- trigonal CuAl2CGe (space group P3m1): WC (remark: doubtful: it includes the strain energy of another functional's geometry) formation energy per atom 0.30 eV per atom
- monoclinic ordered MoS0.25Se1.75 (space group Pm), +1.5% biaxial strain in the (001) plane: GFN1-xTB (tight binding) (remark: doubtful: it relaxed to a cell whose proportions differ from the given one's by over 8%) average electron effective mass 0.95 m_e
- Ru4Pt2NiAl7 (space group P4mm), -1.6% uniaxial strain along [110]: MACE-MPA-0 (machine-learned potential) energy difference ΔE with respect to the unstrained lattice 2.823 meV per atom, σ_uniaxial (tensile > 0) -4.151 GPa
- monoclinic GeSiAs2Cl2 (space group C2), +2.25% biaxial strain in the (001) plane: DFT (LDA) theoretical lowest direct bandgap 0.719 eV